LDA predicts that an antiparallel bilayer of ZrSe2 in AbC AcB stacking (sites lettered from the bottom, anions in capitals, in an applied vertical field D/ε0, positive upward, atoms held fixed) (remark: not checked against measurements; rough where the gap nearly closes) has a calculated bandgap at an external field of 2 V/nm of 0.169 eV.